Computed values

* (010)-oriented monoclinic Bi5O2S5 surface [C2/m, No. 12]: r²SCAN surface formation energy 0.23 J m⁻²
* monoclinic praseodymium bismuth selenide (PrBi3Se6) [P2_1/m, No. 11], (100) slab: r2SCAN+rVV10 surface formation energy 0.42 J m⁻²
* (211)-oriented tetragonal intermetallic Tc8Co surface [I4/mmm, No. 139]: r²SCAN surface formation energy 2.77 J m⁻²
* (01-1)-oriented monoclinic Sb2OSeS surface [C2/m, No. 12]: r2SCAN+rVV10 surface formation energy 0.21 J m⁻²
* calciotantite (CaTa4O11), (10-10) slab: r²SCAN surface formation energy 1.30 J m⁻²
* Hf2Au [I4/mmm], (103) surface: r²SCAN surface formation energy 1.80 J m⁻²
* orthorhombic PbB4O7 (lead tetraborate) [Pmn2_1, No. 31], (010) slab: r²SCAN surface formation energy 0.79 J m⁻²
* (210)-oriented tetragonal intermetallic AuPb2Sn surface [I-42m, No. 121]: r2SCAN+rVV10 surface formation energy 0.62 J m⁻²
* (211)-oriented tetragonal intermetallic NaAgGa6 surface [P4/mmm, No. 123]: r²SCAN surface formation energy 0.72 J m⁻²
* trigonal sodium hafnium sulfide (NaHf3S6) [P-3m1, No. 164], (0001) slab: r2SCAN+rVV10 surface formation energy 0.16 J m⁻²
* (410)-oriented orthorhombic CsPbPS4 surface [Pnma, No. 62]: r2SCAN+rVV10 surface formation energy 0.30 J m⁻²
* (011)-oriented orthorhombic Ti3GeC surface [Cmcm, No. 63]: r²SCAN surface formation energy 2.17 J m⁻²
* orthorhombic silver zinc indium telluride (AgZnInTe3) [C222, No. 21], (001) slab: r²SCAN surface formation energy 0.28 J m⁻²
* Ca2Ir3Al9 [Cmcm], (010) surface: r²SCAN (remark: perhaps lowered by a distortion) surface formation energy 1.47 J m⁻²
* tetragonal lanthanum platinum zinc silicide (La2Pt4ZnSi3) [P-4m2, No. 115], (101) slab: r²SCAN surface formation energy 1.34 J m⁻²
* rhombohedral radium cadmium oxide (Ra3CdO4) [R-3c, No. 167], (0001) slab: r²SCAN (remark: may be polar) surface formation energy 0.54 J m⁻²
* LiTiO2 [I41/amd], (100) surface: r²SCAN surface formation energy 1.13 J m⁻²
* triclinic MgV2O6 (magnesium metavanadate) [P-1, No. 2], (120) slab: r2SCAN+U (remark: perhaps lowered by a distortion) surface formation energy 0.67 J m⁻²
* (123)-oriented orthorhombic intermetallic MnFe5Co6 surface [Immm, No. 71]: r²SCAN surface formation energy 2.72 J m⁻²
* trigonal iron silicide (Fe5Si) [P-3m1, No. 164], (10-13) slab: r²SCAN surface formation energy 2.45 J m⁻²
* Nb2RuAl3 [P63/mmc], (11-20) surface: r²SCAN surface formation energy 2.08 J m⁻²
* (11-22)-oriented 6H-BaFeO3 surface: r²SCAN surface formation energy 1.00 J m⁻²
* (301)-oriented tetragonal Rb2OsO2F4 surface [I4/mmm, No. 139]: r2SCAN+rVV10 surface formation energy 0.25 J m⁻²
* (111)-oriented cubic intermetallic Er4PtCd surface [F-43m, No. 216]: r²SCAN surface formation energy 1.14 J m⁻²
* (212)-oriented tetragonal intermetallic Ti2PtGa surface [P4/mmm, No. 123]: r²SCAN surface formation energy 1.92 J m⁻²
* orthorhombic scandium hafnium germanide (Sc2Hf3Ge4) [Pnma, No. 62], (001) slab: r²SCAN surface formation energy 1.68 J m⁻²
* hexagonal HfGe2 (hafnium digermanide) [P6_222, No. 180], (10-13) slab: r²SCAN (remark: perhaps lowered by a distortion) surface formation energy 1.45 J m⁻²
* (131)-oriented orthorhombic intermetallic RuGa2 surface [Fddd, No. 70]: r²SCAN surface formation energy 1.68 J m⁻²
* (22-1)-oriented monoclinic Zr5O2N surface [C2/c, No. 15]: r²SCAN surface formation energy 1.76 J m⁻²
* (0001)-oriented rhombohedral perovskite BiAlO3 surface: r²SCAN surface formation energy 1.14 J m⁻²
* Li2(OH)I [Pnma], (011) surface: r2SCAN+rVV10 surface formation energy 0.33 J m⁻²
* orthorhombic Bi2WO6 (bismuth tungstate) [Pca2_1, No. 29], (131) slab: r²SCAN surface formation energy 0.61 J m⁻²